Simulation summary

| formula | symmetry | theory | result |
|---|---|---|---|
| CuScZr | I4mm | r2SCAN | magnitude of e²qQ/h at the Zr site 2.61 MHz; highest pure quadrupole resonance frequency of zirconium 0.782 MHz; Cu-site Vzz -2.45 ×10²¹ V/m²; Cu quadrupolar asymmetry parameter ηQ 0.00; magnitude of e²qQ/h at the Cu site 13.0 MHz; highest pure quadrupole resonance frequency of copper 6.51 MHz |
| Mg2Ir2PdZn5 | P4/mbm | r2SCAN | magnitude of e²qQ/h at the Pd site 24.7 MHz; highest pure quadrupole resonance frequency of palladium 7.40 MHz |
| Ag6InSb | P-6m2 | r2SCAN | magnitude of e²qQ/h at the Sb site 78.8 MHz; highest pure quadrupole resonance frequency of antimony 23.6 MHz |
| Cr2SiV | P42/mmc | r2SCAN | magnitude of e²qQ/h at the Cr site 4.20 MHz; highest pure quadrupole resonance frequency of chromium 2.30 MHz; Si-site Vzz -0.74 ×10²¹ V/m²; Si quadrupolar asymmetry parameter ηQ 0.67 |
| CsBa2Ta3O10 | P4/mmm | r2SCAN | magnitude of e²qQ/h at the Ba site 16.3 MHz; highest pure quadrupole resonance frequency of barium 8.15 MHz |
| AlCa5Zn2 | I4/mcm | r2SCAN | magnitude of e²qQ/h at the Al site 2.87 MHz; highest pure quadrupole resonance frequency of aluminum 0.862 MHz |
| MgRuSn | P4/nmm | r2SCAN | magnitude of e²qQ/h at the Ru site 50.7 MHz; highest pure quadrupole resonance frequency of ruthenium 15.2 MHz; Sn-site Vzz -3.22 ×10²¹ V/m²; Sn quadrupolar asymmetry parameter ηQ 0.00 |
| Au3CaLa | Cmcm | r2SCAN | magnitude of e²qQ/h at the La site 18.2 MHz; highest pure quadrupole resonance frequency of lanthanum 3.76 MHz |